Computed values

Calculations on the band of the antisymmetric deformation of SiH3 bonded to Ge (4 modes per cell) at the reacting site after the step Si2H6(g) → SiH3* + SiH3* (at neighbouring atoms of two dimers in one row (bare Ge and bare Ge)) on Si(001)-(2×1):H surface (termination intact outside the sites involved) (supercell cross-section 2.4 nm²) with rev-vdW-DF2 (remark: the product may have lower forms) yield an intensity-weighted mean harmonic frequency of 902 cm⁻¹.